[r²SCAN] SrAgTaS4 (P21/m), (100) surface plane, 11.8 Å thin film: mean nearest-neighbour (NN) spacing = 2.411 Å, film thickness t from the outermost nuclear positions = 12.02 Å, minimum interatomic distance = 2.183 Å
[HSE] RbZnI3 (C2/m), (001) surface plane, 17.5 Å thin film: mean nearest-neighbour (NN) spacing = 2.836 Å, film thickness t from the outermost nuclear positions = 14.96 Å, minimum interatomic distance = 2.563 Å
[HSE] Ag2SeO4 (Fddd), (001) surface plane, 15.7 Å thin film: mean nearest-neighbour (NN) spacing = 1.851 Å, film thickness t from the outermost nuclear positions = 14.65 Å, minimum interatomic distance = 1.643 Å
[GGA-PBEsol] MnFe2Co (P-6m2), (11-20) surface plane, 6.1 Å thin film (remark: doubtful): mean nearest-neighbour (NN) spacing = 2.339 Å, film thickness t from the outermost nuclear positions = 4.922 Å, minimum interatomic distance = 2.285 Å